compound	space group	method	average spin moment per Co atom including induced moments [μ_B]
RaCo2F6	P-31m	r2SCAN+U	3